Computed values

Crystal, Symmetry, Functional, Shear modulus [GPa], Young's modulus [GPa]
HfPt₃, "Pmmn, #59", r2SCAN meta-GGA, 91, 242
Ca₂Ga₃Ge, "P3m1, #156", r2SCAN+rVV10, 43, 102
Bi₆OsO₁₂, "R3̄, #148", r2SCAN meta-GGA, 27, 72
ZrMoO₄, "P2/c, #13", r2SCAN meta-GGA, 69, 187
Ir₄BeGa₃, "P4/mmm, #123", r2SCAN meta-GGA, 105, 277
Bi₂₄CrSb₇Te₄₈, "Cm, #8", r2SCAN+rVV10, 7, 20
Hf₄N₃, "R3̄m, #166", r2SCAN meta-GGA, 151, 374
HfAl₄C₄, "P3̄m1, #164", r2SCAN meta-GGA, 134, 324